| Compound | Symmetry | Case | experiment | Method | Remark | Result |
|---|---|---|---|---|---|---|
| Fe2PtNi | No. 47 | - | - | DFT-PBE | - | volume per atom 12.7 Å3/atom |
| V2MnCoAs2 | No. 160 | ε_biax = -4.5% in the (11-20) plane, all other strains zero | - | HSEsol | - | calculated minimum direct band gap 0.970 eV |
| Hf5S3Se7 | No. 156 | - | - | rev-vdW-DF2 | - | formation enthalpy -1.46 eV/atom |
| Ba2FeTaO6 | P4/mmm | - | - | hybrid DFT (HSE06) | - | maximum spin magnetic moment on a single atom 4.234 Bohr magnetons |
| Ti3NbN4 | I4/mmm | +0.5% biaxial strain in the (110) plane | - | DFT-PBE | - | near-Fermi-level density of states (DOS, window half-width ≈ 0.2 eV) 0.451 states/eV per atom; strain energy 0.658 meV per atom; average in-plane stress (σxx + σyy)/2 (tensile > 0) 2.788 GPa |
| PbSnSSe | Pmm2 | +4.5% shear strain between [010] and [100] | - | SevenNet-l3i5 (machine-learned potential) | - | strain energy 2.089 meV per atom; τ_shear 0.532 GPa |
| TiTa2NbAl12 | Pmmm | - | - | DFT-PBE | - | formation enthalpy -0.37 eV/atom |
| Sc3GaN4 | Pmmm | - | - | PET-MAD-S 1.6 (machine-learned potential) | - | formation enthalpy -1.69 eV/atom |
| RuNiGeSi | No. 6 | - | - | DFT (LDA) | doubtful: it includes the strain energy of another functional's geometry | formation enthalpy -0.46 eV/atom |
| Ni4GeSi3 | No. 146 | - | - | DFT (LDA) | doubtful: it includes the strain energy of another functional's geometry | formation enthalpy -0.40 eV/atom |
| Zn4S3Se | No. 156 | at a pressure of 3 GPa | - | CHGNet 0.3.0 (machine-learned potential) | without LO-TO splitting | ω_max(Γ) 299 cm-1 |
| TlBiS2 | No. 166 | +1.5% (0001) biaxial strain | unstrained TlBiS2 (R-3m): band gap = 0.4 eV | GW (G0W0 from PBEsol) | - | calculated band gap 0.78 eV |
| normal spinel MgGa2O4 | - | +1.5% (001) biaxial strain | - | revPBE | - | strain energy 2.460 meV per atom; average in-plane stress (σxx + σyy)/2 (tensile > 0) 2.374 GPa |
| chalcopyrite AgAlSe2 | - | -1.5% (100) biaxial strain | - | DFT-PBE | - | strain energy 2.009 meV per atom; average in-plane stress (σxx + σyy)/2 (tensile > 0) -0.853 GPa |
| SnSi7 | No. 215 | +1% (001) biaxial strain | - | PET-OMAD-S (machine-learned potential) | - | strain energy 1.601 meV per atom; average in-plane stress (σxx + σyy)/2 (tensile > 0) 1.157 GPa |
| MgSnN2 | P3m1 | - | - | DFT (LDA) | - | volume per atom 13.7 Å3/atom |